Calculated properties

4H-SiC (space group P6₃mc, hexagonal), phosphorus–boron defect pair (P_Si–B_C), 4H polytype, charge +1, spin 1/2, on the quasi-cubic site of C and the quasi-cubic site of Si, about C1 symmetry, nucleus: Si with 4 C at 1.88 to 1.91 Å, 4.78 Å from the atom with the most spin, mean of 2 alike by r2SCAN on HSE06 geometries (remark: rough, as it's sensitive to the k-mesh; the isotropic part lacks core polarization) => Fermi-contact hyperfine coupling a for silicon-29 7.58 MHz, A_dip(²⁹Si) (A∥ = A_iso + 2A_dip) -3.02 MHz